Calculated properties

Task: estimate the r²SCAN result for Zn$_5$MgTe$_6$ (space group P3m1).
Answer: lattice parameter along the a axis 4.356 Å, c lattice constant 21.48 Å, crystal density 5.256 g cm⁻³ and average nearest-neighbor distance ⟨d$_{NN}$⟩ 2.657 Å

Q: What does SCAN give for Cd$_2$MgBeTe$_4$ (space group P$\bar{4}$2m) (remark: doubtful: it includes the strain energy of another functional's geometry)?
A: The ΔE$_f$ is -0.57 eV/atom.

Task: estimate the GGA-PBEsol result for AuCu2Sn (space group Amm2) (remark: without LO-TO splitting).
Answer: highest-frequency Γ mode without LO–TO splitting 201 cm^-1

Task: estimate the GGA-PBEsol result for SnZnCu$_2$SeTe$_3$ (space group Cm) (+2% biaxial strain in the (001) plane).
Answer: mean density of states in a window of roughly ±0.2 eV centred on E$_F$ 0.095 states/eV per atom, elastic strain energy 4.020 meV per atom and average in-plane normal stress (+ tensile, − compressive) 1.179 GPa

Q: What does HSE give for yttrium hafnate (Y$_2$Hf$_2$O$_7$) (space group C2/m)?
A: The calculated band-gap energy is 5.93 eV.

Q: What does PET-OMat-S (machine-learned potential) give for Ag$_4$PtPd$_4$ (space group I4/mmm) (-1% uniaxial strain along [001]) (remark: without LO-TO splitting)?
A: The highest-frequency Γ mode without LO–TO splitting is 168 cm^-1.

Task: estimate the HSE12s result for In$_2$AlBaGe (space group Imm2).
Answer: calculated band-gap energy 0.00 eV

Task: estimate the GGA-PBEsol result for AgLuMg$_2$ (space group F$\bar{4}$3m) (on the lattice of Mg2LaAg).
Answer: electron-phonon mass enhancement parameter λ 0.532 and mean free path of electrons at 300 K 5.775 nm